According to binary-encounter-Bethe (BEB) theory on Hartree-Fock orbitals with an ωB97M-V threshold, gaseous BFBr2 (name: dibromofluoroborane) (remark: not checked against measurements) has a 12 eV total electron ionisation (EI) cross-section of 0.149 Å², a 15 eV total electron ionisation (EI) cross-section of 1.39 Å², a 20 eV total electron ionisation (EI) cross-section of 3.63 Å², a 30 eV total electron ionisation (EI) cross-section of 6.71 Å², a 50 eV total electron ionisation (EI) cross-section of 9.18 Å² and a 70 eV total electron ionisation (EI) cross-section of 9.65 Å². According to binary-encounter-Bethe (BEB) theory on Hartree-Fock orbitals with an ωB97M-V threshold, gaseous GeCl3(OH) (name: trichloro(hydroxy)germane) (remark: not checked against measurements) has a 12 eV total electron ionisation (EI) cross-section of 0.00411 Å², a 15 eV total electron ionisation (EI) cross-section of 0.912 Å², a 20 eV total electron ionisation (EI) cross-section of 3.88 Å², a 30 eV total electron ionisation (EI) cross-section of 8.19 Å², a 50 eV total electron ionisation (EI) cross-section of 11.9 Å² and a 70 eV total electron ionisation (EI) cross-section of 12.8 Å². At the binary-encounter-Bethe (BEB) theory on Hartree-Fock orbitals with an ωB97M-V threshold level, gaseous TiCl3(OEt) (name: trichloro(ethoxo)titanium) (remark: not checked against measurements; Hartree-Fock's electronic state may differ from DFT's) shows a 12 eV total electron ionisation (EI) cross-section of 0.0987 Å², a 15 eV total electron ionisation (EI) cross-section of 1.43 Å², a 20 eV total electron ionisation (EI) cross-section of 5.59 Å², a 30 eV total electron ionisation (EI) cross-section of 11.6 Å², a 50 eV total electron ionisation (EI) cross-section of 16.7 Å² and a 70 eV total electron ionisation (EI) cross-section of 18.0 Å². At the binary-encounter-Bethe (BEB) theory on Hartree-Fock orbitals with an ωB97M-V threshold level, gaseous GeF4(NHMe2) (name: (dimethylamine)tetrafluorogermanium) (remark: not checked against measurements) shows a 12 eV total electron ionisation (EI) cross-section of 0.00798 Å², a 15 eV total electron ionisation (EI) cross-section of 0.215 Å², a 20 eV total electron ionisation (EI) cross-section of 1.74 Å², a 30 eV total electron ionisation (EI) cross-section of 5.94 Å², a 50 eV total electron ionisation (EI) cross-section of 10.5 Å² and a 70 eV total electron ionisation (EI) cross-section of 12.2 Å². According to binary-encounter-Bethe (BEB) theory on Hartree-Fock orbitals with an ωB97M-V threshold, gaseous SF4Br (name: bromotetrafluorosulfur) (remark: not checked against measurements; a species has a lower, rearranged form) has a 12 eV total electron ionisation (EI) cross-section of 0.286 Å², a 15 eV total electron ionisation (EI) cross-section of 1.09 Å², a 20 eV total electron ionisation (EI) cross-section of 2.47 Å², a 30 eV total electron ionisation (EI) cross-section of 5.39 Å², a 50 eV total electron ionisation (EI) cross-section of 8.46 Å² and a 70 eV total electron ionisation (EI) cross-section of 9.59 Å². At the binary-encounter-Bethe (BEB) theory on Hartree-Fock orbitals with an ωB97M-V threshold level, gaseous NbFCl4 (name: tetrachlorofluoroniobium) (remark: not checked against measurements; Hartree-Fock's electronic state may differ from DFT's) shows a 12 eV total electron ionisation (EI) cross-section of 0.111 Å², a 15 eV total electron ionisation (EI) cross-section of 1.15 Å², a 20 eV total electron ionisation (EI) cross-section of 4.80 Å², a 30 eV total electron ionisation (EI) cross-section of 10.1 Å², a 50 eV total electron ionisation (EI) cross-section of 14.6 Å² and a 70 eV total electron ionisation (EI) cross-section of 15.8 Å². At the binary-encounter-Bethe (BEB) theory on Hartree-Fock orbitals with an ωB97M-V threshold level, gaseous AlH(OMe)2 (name: hydridodimethoxoaluminium) (remark: not checked against measurements) shows a 12 eV total electron ionisation (EI) cross-section of 0.149 Å², a 15 eV total electron ionisation (EI) cross-section of 1.12 Å², a 20 eV total electron ionisation (EI) cross-section of 3.36 Å², a 30 eV total electron ionisation (EI) cross-section of 7.11 Å², a 50 eV total electron ionisation (EI) cross-section of 10.4 Å² and a 70 eV total electron ionisation (EI) cross-section of 11.3 Å². At the binary-encounter-Bethe (BEB) theory on Hartree-Fock orbitals with an ωB97M-V threshold level, gaseous SiH3(OMe) (name: methoxysilane) (remark: not checked against measurements) shows a 12 eV total electron ionisation (EI) cross-section of 0.134 Å², a 15 eV total electron ionisation (EI) cross-section of 0.794 Å², a 20 eV total electron ionisation (EI) cross-section of 2.47 Å², a 30 eV total electron ionisation (EI) cross-section of 5.28 Å², a 50 eV total electron ionisation (EI) cross-section of 7.62 Å² and a 70 eV total electron ionisation (EI) cross-section of 8.17 Å². According to binary-encounter-Bethe (BEB) theory on Hartree-Fock orbitals with an ωB97M-V threshold, gaseous SnF2Br2 (name: dibromodifluorotin) (remark: not checked against measurements) has a 12 eV total electron ionisation (EI) cross-section of 0.0410 Å², a 15 eV total electron ionisation (EI) cross-section of 1.12 Å², a 20 eV total electron ionisation (EI) cross-section of 3.64 Å², a 30 eV total electron ionisation (EI) cross-section of 7.43 Å², a 50 eV total electron ionisation (EI) cross-section of 10.6 Å² and a 70 eV total electron ionisation (EI) cross-section of 11.4 Å². According to binary-encounter-Bethe (BEB) theory on Hartree-Fock orbitals with an ωB97M-V threshold, gaseous MgBr(OH) (name: bromo(hydroxo)magnesium) (remark: not checked against measurements) has a 12 eV total electron ionisation (EI) cross-section of 0.427 Å², a 15 eV total electron ionisation (EI) cross-section of 1.92 Å², a 20 eV total electron ionisation (EI) cross-section of 4.07 Å², a 30 eV total electron ionisation (EI) cross-section of 6.58 Å², a 50 eV total electron ionisation (EI) cross-section of 8.30 Å² and a 70 eV total electron ionisation (EI) cross-section of 8.47 Å². At the binary-encounter-Bethe (BEB) theory on Hartree-Fock orbitals with an ωB97M-V threshold level, gaseous Ge(CH2tBu)Cl3 (name: trichloro(neopentyl)germane) (remark: not checked against measurements) shows a 12 eV total electron ionisation (EI) cross-section of 0.159 Å², a 15 eV total electron ionisation (EI) cross-section of 1.97 Å², a 20 eV total electron ionisation (EI) cross-section of 7.55 Å², a 30 eV total electron ionisation (EI) cross-section of 15.8 Å², a 50 eV total electron ionisation (EI) cross-section of 22.7 Å² and a 70 eV total electron ionisation (EI) cross-section of 24.1 Å². According to binary-encounter-Bethe (BEB) theory on Hartree-Fock orbitals with an ωB97M-V threshold, gaseous ZnCl2 (name: zinc dichloride) (remark: not checked against measurements) has a 12 eV total electron ionisation (EI) cross-section of 0.0438 Å², a 15 eV total electron ionisation (EI) cross-section of 1.13 Å², a 20 eV total electron ionisation (EI) cross-section of 3.31 Å², a 30 eV total electron ionisation (EI) cross-section of 6.03 Å², a 50 eV total electron ionisation (EI) cross-section of 8.33 Å² and a 70 eV total electron ionisation (EI) cross-section of 8.81 Å².